Crystal & Case & Method & Remark & C$_{Q}$(⁷⁵As) [MHz] & Spin density integrated over the atom's Voronoi cell [electrons] \\
\hline
cubic gallium arsenide & Pd-for-Ga substitution (Pd$_{\mathrm{Ga}}$), charge -1, spin 1, about C3v symmetry, nucleus: As with 3 Ga at 2.42 to 2.45 Å and 1 Pd at 2.44 Å, 2.44 Å from the atom with the most spin, mean of 3 alike & DD-PBE0 on HSE06 geometries & the ground state is unsure; sensitive to the k-mesh & -19.5 & 0.212 \\